Crystal & System & Functional & Remark & Result \\
\hline
CHCCHC* on Ni(111) & - & rev-vdW-DF2 & this method missed its lab check & formation energy (against CH4(g) and H2(g)) 4.85 eV \\
porous OSG (SiCOH) with CH3/Si = 2/3 (Si27C18O45H54 cell) & one Ne atom, bottleneck geometry for a single cell: centre to nearest atom of the empty glass 2.89 Å, shortest guest–glass separation Ne···O 2.94 Å & rev-vdW-DF2 on r2SCAN+rVV10 geometries & not checked against measurements; the glass is a bond-switching model; a lower path may be missing & barrier to permeation (highest point of the easiest path through the glass, relative to the free gas) -0.06 eV; barrier to diffusion (highest point of the easiest path through the glass, relative to the lowest site) 0.02 eV \\